DD-r2SCAN run on 4H-SiC, interstitial F (F_i), most stable geometry for each charge state (remark: not checked against measurements) finished: min eig(Pij), elastic dipole tensor, q = +1, EF − E_VBM = 0 (positive for expansion) = 6.8 eV, middle principal elastic dipole moment at charge +1, Fermi level at VBM (sign convention: positive expands the crystal) = 7.4 eV, highest elastic dipole principal value for the defect with charge +1, Fermi level at the top of the valence band (expansion positive) = 29.5 eV
hybrid DFT (HSE06) run on HfO2 (Pca21), interstitial Li, in the lowest form on its migration path (remark: not checked against measurements) finished: min eig(Pij), elastic dipole tensor, q = +1, EF − E_VBM = 0 (positive for expansion) = 2.9 eV, middle principal elastic dipole moment at charge +1, Fermi level at VBM (sign convention: positive expands the crystal) = 4.5 eV, highest elastic dipole principal value for the defect with charge +1, Fermi level at the top of the valence band (expansion positive) = 11.7 eV
DFT-PBEsol run on wurtzite AlN (P63mc), In–vacancy complex (In_Al–v_Al), in the most stable geometry along its diffusion pathway (remark: a rival form or path lies close; not checked against measurements) finished: min eig(Pij), elastic dipole tensor, q = -3, EF − E_VBM = 0 (positive for expansion) = -7.5 eV, middle principal elastic dipole moment at charge -3, Fermi level at VBM (sign convention: positive expands the crystal) = 31.5 eV, highest elastic dipole principal value for the defect with charge -3, Fermi level at the top of the valence band (expansion positive) = 31.6 eV